First-principles data

zinc-blende gallium arsenide, As-site vacancy, charge 0, spin 1/2, about Cs symmetry, nucleus: As with 4 Ga at 2.45 to 2.46 Å, 6.28 Å from the atom with the most spin, mean of 2 alike / DD-PBE0 on HSE06 geometries (remark: this charge is never the stable one; the isotropic part lacks core polarization) / ⁷⁵As isotropic hyperfine coupling constant a$_{iso}$ 61.7 MHz / axial hyperfine interaction parameter b for ⁷⁵As (where A∥ = a + 2b) 5.09 MHz